WP2 [C2/m] (r2SCAN structure, axes b < c < a) was studied in r2SCAN + Boltzmann transport with a constant mean free path (remark: not checked against measurements), where its transverse orbital magnetoresistance ratio averaged over three axes for field times mean free path of 100 T nm equals 1.0 %, its transverse orbital magnetoresistance ratio averaged over three axes for field times mean free path of 1000 T nm equals 48 %, its orbital LMR at B × MFP = 100 T nm (mean of three axes) equals 0.45 % and its orbital LMR at B × MFP = 1000 T nm (mean of three axes) equals 14 %.